We ran GGA-PBEsol on randomly placed interstitial O atoms in Mo (Im-3m) (12.0 per 100 lattice sites) and found that its RMS atomic displacement from lattice sites is 0.22 Å, its largest principal strain against the perfect crystal at equal volume (in any cell, uncertain by up to 2 points) is 1.9 % and its mean coordination number (CN) of an interstitial with Mo atoms is 5.2.
We ran ωB97M-V//ωB97X-D3(BJ) on the gas-phase dissociative ionization e⁻ + AuO → Au + O⁺ + 2 e⁻ (remark: not checked against measurements; includes a large, rough spin-orbit shift) and found that its 0 K thermochemical limit for the reaction is 15.94 eV.
When an O atom (in a molecule with no bond to the surface; bonded to H and C; accepting an H bond from O, donating an H bond to O) of intact adsorbed EtOH on amorphous SiO2 with 4.1 OH per nm² (coverage 0.69 per nm²) is calculated with HSE06 ΔSCF on r2SCAN+rVV10 geometries (remark: its lab check passed, but had no case like this; one small patch, and a learned potential made the glass; the surface is metastable, as it has a lower form), the O 1s BE (vs. E_vac of the adsorbate-free surface, one-point calibration to experiment) is 538.55 eV and the XPS chemical shift of O 1s from the substrate component is 0.38 eV.
We ran HSE06 hybrid DFT on defect complex of Sn_Ga and H near the interface of amorphous Al2O3 on amorphous InGaZnO4 (6.9 Å into the amorphous InGaZnO4 from interface 1) (remark: one site in one model; shallow levels aren't counted; includes a wider rearrangement of the stack) and found that its equilibrium charge state over the entire bandgap of amorphous InGaZnO4 is 2 e.
When a-SiOₓ, x = 1.75, with a single Zn interstitial (Fermi level at mid-gap) is calculated with r2SCAN+rVV10 on r2SCAN geometries (remark: not checked against measurements; the glass is a bond-switching model; no lower charge was tried), the minimum-energy charge state q is 0.00 e.
We ran CCSD(T)//ωB97X-D3(BJ) on the gas-phase dissociation GaMe(iBu) → Ga(iBu) + CH3 (remark: not checked against measurements) and found that its D_0 is 1.44 eV.
We ran r2SCAN + T-matrix and Boltzmann transport on substitutional arsenic on the nitrogen site (AsN) in wurtzite AlN (P63mc, hexagonal) (neutral, 1e20 defects/cm³) (remark: this method missed its lab check) and found that its average defect scattering rate of 2 THz phonons from mass contrast alone is 0.69 ns⁻¹, its average defect scattering rate of 3 THz phonons from mass contrast alone is 4.6 ns⁻¹, its average defect scattering rate of 4 THz phonons from mass contrast alone is 24 ns⁻¹, its average defect scattering rate of 6 THz phonons from mass contrast alone is 190 ns⁻¹, its average defect scattering rate of 8 THz phonons from mass contrast alone is 60 ns⁻¹ and its average defect scattering rate of 12 THz phonons from mass contrast alone is 84 ns⁻¹.
When the elementary step CHNH* → CH* + NH* on NiSi(111) with mixed Ni/Si termination is calculated with r2SCAN+rVV10//rev-vdW-DF2 (remark: the same calculation in rev-vdW-DF2 missed its lab check), the forward barrier E_a,fwd, referenced to the adsorbed reactant is 1.01 eV.
We ran HISS on H_i in the interfacial region of SiO2 on Si(110) (2.2 Å into the Si from interface 1, bonded to 2 Si at charge +1, bonded to 1 Si at charge -1) (remark: one site in one model; a metastable level in HSE06; the same calculation in HSE06 missed its lab check) and found that its energy of the 0/-1 charge transition level above the valence-band maximum of silicon is 0.93 eV.
When Cd1 Zr2 (I4/mmm, tetragonal) (r2SCAN structure) is calculated with r2SCAN + Boltzmann transport with a constant mean free path (remark: this method missed its lab check), the apparent Hall density at T = 295 K based on the magnitude of the average R_H is 2.19 ×10²² cm⁻³ and the Hall-effect mobility at 295 K per nm of carrier mean free path is 2.20 cm² V⁻¹ s⁻¹.
We ran r2SCAN meta-GGA on Zn on In's site next to interstitial H in bixbyite In2O3 (Ia-3) (charge 0, C1 symmetry, local vibrational mode: the 3rd highest of 3, a bend or wag of H across its bond to O) and found that its ν_harm is 985 cm⁻¹, its harmonic vibrational frequency of the deuterated defect (H → D) is 713 cm⁻¹ and its harmonic vibrational frequency with ¹⁸O substituted for ¹⁶O at an O site 1.01 Å from the defect H atom is 983 cm⁻¹.
When NH3-assisted hydrolysis of the Ge–Si bond in the SiGe cluster model Ge(SiH3)(OH)2-SiH3 in aqueous solution (3 further explicit waters, etchant at 1 mol/L, associative path) is calculated with ωB97M-V/SMD//B3LYP-D4 (remark: this method missed its lab check; the change with temperature is unreliable; ωB97M-V's barriers for Ge and SiGe are far above those from measured etch rates), the free energy of activation ΔG_act (80 °C, max. rise from reactants or any prior minimum) is 122.7 kJ mol⁻¹ and the base-10 logarithm of the per-bond Eyring rate in s⁻¹ at 80 °C and an etchant concentration of 1 mol L⁻¹ is -5.3.
We ran PBEsol ΔSCF on r2SCAN+rVV10 geometries on an F atom (bonded to Mo; F-Mo 1.85 Å) of intact adsorbed MoF6 on bare Rh(111) surface (coverage 1.01 per nm²) (remark: its lab check passed, but had no case like this) and found that its F 1s BE (vs. E_F, one-point calibration to experiment) is 683.48 eV.
We ran r2SCAN + T-matrix and Boltzmann transport on S on Ge's site in zinc-blende GeSi (F-43m) (ordered model, charge +1, 1 unpaired electron, no free-carrier scattering, 1e20 defects/cm³) (remark: this method missed its lab check on dopants that give free carriers; leaves out scattering by the defect's spin or reorientation; rough, as its electronic state depends on the k-points; the real, disordered material conducts heat much less well; its structure depends on the supercell's size) and found that its average phonon-defect scattering rate at 0.5 THz due to force-constant changes only is 0.030 ns⁻¹, its average phonon-defect scattering rate at 1 THz due to force-constant changes only is 0.59 ns⁻¹, its average phonon-defect scattering rate at 1.5 THz due to force-constant changes only is 4.6 ns⁻¹, its average phonon-defect scattering rate at 2 THz due to force-constant changes only is 37 ns⁻¹, its average phonon-defect scattering rate at 3 THz due to force-constant changes only is 63 ns⁻¹ and its average phonon-defect scattering rate at 4 THz due to force-constant changes only is 60 ns⁻¹.
When the gas-phase reaction PbMe4 → PbMe3 + Me is calculated with r2SCAN-D4//PBE0-D3(BJ), the enthalpy of bond dissociation at 298 K is 208.4 kJ mol⁻¹.
When dissociative electron capture by gaseous ScHCl2 to give ScCl2⁻ and atomic hydrogen is calculated with B2GP-PLYP-D3(BJ)//ωB97X-D3(BJ) (remark: not checked against measurements), the 0 K thermochemical limit for the reaction is 1.42 eV.
We ran LAK on r2SCAN geometries on a Zn atom (bonded to 4 O at 1.91 to 2.08 Å) in a-InGaZnO4 (low density, 4.75 g/cc) (defect-free, quenched sample 6) (remark: such values missed their lab check; a learned potential made the glass) and found that its ⁶⁷Zn quadrupolar coupling constant C_Q is -19.1 MHz.
When the reaction Si-CH3 + HF → Si-F + CH4 of one molecule with one Si-CH3 bond in organosilicate glass (SiCOH) with one methyl group to three Si (modelled as Si30C10O55H30) (at one 1.83 Å bond picked for a low product, with the attacked Si bonded to 3 O and 1 C, and the leaving C to 3 H and 1 Si at angles of 110°, 111° and 112° to the bond, at the transition state) is calculated with r2SCAN+rVV10 (remark: the glass is a bond-switching model), the imaginary vibrational frequency with the remaining glass atoms frozen is 783 cm⁻¹, the separation between the Si under attack and the departing C is 2.06 Å, the Si–F distance (attacked atom to the molecule's F) is 1.94 Å, the distance of the transferred hydrogen atom from the molecule's fluorine atom is 1.20 Å and the distance between the leaving-group carbon and the transferring hydrogen is 1.33 Å.
We ran B2GP-PLYP-D3(BJ)//ωB97X-D3(BJ) on the gas-phase DEA channel SnH2(NH2)2 + e⁻ → SnH2(NH2) + NH2⁻ (remark: not checked against measurements) and found that its 0 K thermochemical limit for the reaction is 2.46 eV.
We ran r2SCAN meta-GGA on V_O defect in amorphous In-Zn oxide, In/Zn = 1/1 (162-atom sample no. 7) (remark: a learned potential made the glass; not checked against measurements; corrected for the glass's own relaxation) and found that its long-range diffusion barrier relative to the most stable site, q = +2 is 1.30 eV.
We ran transition-state theory on optB88-vdW//r2SCAN+rVV10 on butanal adsorbed on Cu2O(100) with 5.6 bridging OH/nm² (model of native copper oxide) (1.43 nm² cell, gas at 10 Pa) (remark: not checked against measurements) and found that its lg θ_eq for molecular adsorption at 250 °C, with no reactions considered is -6.1.
We ran scalar-relativistic Hartree-Fock on the Pt–Hg pair (neutral atoms, isolated) (lowest electronic state found, head-on collision, by centre-of-mass energy) (remark: not checked against measurements; lacks spin-orbit coupling, which matters here) and found that its apsis of the collision at 1 eV is 2.307 Å, its apsis of the collision at 3 eV is 2.114 Å, its apsis of the collision at 10 eV is 1.854 Å, its apsis of the collision at 30 eV is 1.597 Å and its apsis of the collision at 100 eV is 1.305 Å.
We ran PBEsol on r2SCAN geometries on one impact of a neutral 56 eV Ar atom on graphite(0001) slab (incident along the normal, on a line that passes 0.70 Å from C at the top and 0.72 Å from C at the top, slab at 0 K, at the moment of the greatest force on the projectile) (remark: not checked against measurements; one trajectory, not a mean) and found that its relative potential energy (reference: substrate at rest, projectile far from the surface) is 23.29 eV.
We ran ωB97X-D3(BJ) on gaseous Zr(NEtMe)2⁺ (doublet, rearranged, cation of: bis(ethylmethylamido)zirconium) and found that its zero-point vibrational energy (ZPVE) is 6.033 eV.